Q: What does DFT (r2SCAN) give for Sr11As6O2 [#115]?
A: The formation energy per atom is -1.7 eV/atom.

Q: What does DFT (r2SCAN) give for a (210)-oriented surface of Ca3InO [#221]?
A: The work function φ is 2.8 eV.